First-principles data

A (110)-oriented surface of In-Pb-Bi compound InPb2Bi (space group P4/mmm) was studied in r2SCAN+rVV10, where its surface energy equals 0.5 J/m2.